{"formula": "α-cristobalite SiO2(101) slab terminated by 4.9 single Si–OH groups per nm² of surface", "case": "etch step (*O)2SiF2 + SF4(g) → (*O)SiF3 + *OSF3 (SF4 breaking the Si-O back bond; once the site has reacted with 1 HF), 1.63 nm² cell", "xc": "r2SCAN+rVV10", "remark": "this method missed its lab check on barriers", "energy barrier from the adsorbed reactants to the transition state [eV]": 1.13, "energy of the transition state with respect to the infinitely separated reactants [eV]": 0.59, "reverse barrier [eV]": 0.28, "ΔE‡_overall (maximum of Ej − Ei with state j after state i) [eV]": 1.13}